crystal, space group, case, method, remark, result
Ge1 Ni6 Zn2(10-10) slab, "P-62m, no. 189", 11.7 Å film, r2SCAN+rVV10, -, density of states within about 0.2 eV of the Fermi energy 0.788 states/eV per atom
As2 Ga1 In3 P1 Sb1, "C2, no. 5", -, GGA-PBEsol, -, cell volume per atom 27.5 Å³/atom
As1 Ca2 P1 Sn2(110) slab, "P4mm, no. 99", 8.9 Å film, BEEF-vdW, -, calculated band gap 0.00 eV
Sc3GaN4, C2/m, "(010) surface, 7.8 Å film", r2SCAN+rVV10+SOC, -, electron affinity χ 2.77 eV
Cu1 La2 Si2 Zn1(11-20) slab, "P-6m2, no. 187", 4.2 Å film, r²SCAN, -, average nearest-neighbour interatomic distance 2.552 Å; slab thickness between the outermost nuclei 2.396 Å; shortest interatomic distance 2.288 Å
Li2AgBiCl6, R3, "neutral Bi-on-Li antisite (site 2 of 2), 30-atom cell", r2SCAN+D3(BJ), -, calculated widest DOS gap near the Fermi level EF 2.385 eV; calculated energy gap between occupied and unoccupied states 2.385 eV
CuSiAsS, R3m, -, r²SCAN, -, effective mass of electrons 0.25 mₑ
arsenopyrite-type FeAsSe(001) slab, -, 10.8 Å film, HISS, doubtful: it includes the strain energy of another functional's geometry, surface energy 0.64 J/m²
SrPbSe2, P4/mmm, "(110) surface, 15.4 Å film", vdW-DF3-opt2, -, electron affinity χ 3.57 eV
Ga4 Mg1 O8 Zn1, "R3m, no. 160", "neutral vacant oxygen site (next to 3 Ga and 1 Mg), 28-atom cell, from the pure elements", r²SCAN, -, formation energy E_f 5.21 eV
Ge2 Mo1 Ru1, "P2_1, no. 4", -, LDA (VWN), doubtful: it includes the strain energy of another functional's geometry, RuGe–MoGe mixing energy (P213 endmembers as reference) 15.96 meV atom⁻¹
Au3 Pd4(010) slab, "Immm, no. 71", 9.9 Å film, BEEF-vdW, -, density of states within about 0.2 eV of the Fermi energy 1.167 states/eV per atom